Calculated properties

WC gives a Hf dopant on a Nb site (Hf_Nb) in intermetallic NbW2Mo (space group P2/m) ((001) biaxial strain ε∥ = +1% (ordered-cell indexing), 25% Hf) a density of states within about 0.4 eV of the Fermi level of 0.484 states/eV per atom.